Calculated properties

RbInBiH (P3m1), on the lattice of CsInBiH by r²SCAN+rVV10 -> shear modulus (Hill average) 11.46 GPa, Young's modulus (Hill average) 27.83 GPa, elastic constant C11 47.07 GPa, elastic constant C12 14.07 GPa, elastic constant C13 6.61 GPa, elastic constant C33 17.44 GPa
orthorhombic Ti2Cu3Al (Cmmm, no. 65) by DFT-PBEsol -> theoretical band gap 0.00 eV
trigonal AcMnTeO6 (P-31m, no. 162) by DFT-PBEsol (remark: not the ground state) -> volume 14.2 Å³ per atom
trigonal MgCd2Zn3S6 (P3m1, no. 156) by GW (G0W0 from PBE) -> theoretical smallest direct gap 2.487 eV
Ti3VCo4 (P4/mmm) by MACE-MPA-0 (machine-learned potential) -> volume 13.0 Å³ per atom
trigonal MoHf2Se3Te3 (P3m1, no. 156) by PBEsol+DMFT -> theoretical band gap 0.00 eV
Mg3ZnSTeSe2 (Amm2) by DFT-PBEsol -> electron effective mass 0.17 electron masses
Pb7S6Se (R-3) by DFT-r2SCAN (remark: doubtful) -> hole mass (harmonic mean over directions) 0.149 m_e
rhombohedral MnAlO3 (R-3, no. 148) by PBEsol+DMFT (remark: not the ground state) -> largest lasting moment of a d shell in the paramagnet 3.893 μB, largest instantaneous moment of a d shell 3.968 μB
LaPtAu2 (C2/c), at 1.5 GPa by DFT-PBEsol -> density of states within about 0.2 eV of the Fermi level 0.440 states/eV per atom
CO2 (C2221) by DFT-PBEsol -> electron effective mass 1.75 electron masses
monoclinic Nb2Mo3Se10 (Cm, no. 8), at 1 GPa by r²SCAN+D3(BJ) -> longest distance from Mo to its first shell of neighbours 2.551 Å, change in volume -2.184 %
CuCo3Al2 (P4/mmm), on the lattice of TiCo3Al2 by DFT-PBEsol -> magnetic moment 0.19 μB per atom
cubic Ti2Co6B (Fm-3m, no. 225) by WC -> theoretical band gap 0.00 eV
monoclinic BeZnSi2As4 (C2, no. 5) by DFT-HSE06 -> volume 20.2 Å³ per atom
ZrNbCoSi2 (I-4m2) by mBEEF -> formation energy -0.45 eV per atom
SrRhHgGa2 (P4/mmm), on the lattice of SrCoHgGa2 by WC -> density of states within about 0.2 eV of the Fermi level 0.491 states/eV per atom
hexagonal HfZrSiP (P-6m2, no. 187) by DFT-r2SCAN -> density of states within about 0.2 eV of the Fermi level 0.588 states/eV per atom, shear modulus (Hill average) 64.64 GPa, Young's modulus (Hill average) 166.1 GPa, elastic constant C11 168.7 GPa, elastic constant C12 90.12 GPa, elastic constant C13 106.3 GPa
hexagonal TaNb2WSe8 (P-6m2, no. 187) by LAK (remark: doubtful: it includes the strain energy of another functional's geometry) -> formation energy -0.77 eV per atom
C6H2Br2N2O (P212121), at 4 GPa by GW (G0W0 from PBEsol) -> theoretical band gap 3.43 eV
tetragonal Ru4ZnGa5 (P4/mmm, no. 123) by DFT-r2SCAN -> theoretical band gap 0.00 eV
MoSeTe (P3m1), on the lattice of MnSeTe by rVV10 -> density of states within about 0.2 eV of the Fermi level 0.656 states/eV per atom, mean Fermi velocity 1.722 10⁵ m/s, shear modulus (Hill average) 31.43 GPa, Young's modulus (Hill average) 79.13 GPa, elastic constant C11 95.62 GPa, elastic constant C12 24.31 GPa
tetragonal Pd2AuSn (P4/mmm, no. 123) by PET-OMat-S (machine-learned potential) -> elastic constant C44 46.67 GPa, Poisson's ratio (Hill average) 0.398, longitudinal speed of sound in a polycrystal 3.698 km/s, transverse speed of sound in a polycrystal 1.524 km/s, elastic Debye temperature 198.5 K
orthorhombic SrCaPb (Pnma, no. 62), +1.2% shear strain between [010] and [001] by DFT-r2SCAN -> electron effective mass 0.26 electron masses